{"compound": "TaHf4N5", "space_group": "I4/m, tetragonal", "system": "(100) surface plane", "method": "r2SCAN", "E_vac − EF [eV]": 2.7}
{"compound": "V3Al3O8", "space_group": "R-3m, rhombohedral", "method": "r2SCAN", "cell volume per atom [A^3/atom]": 10}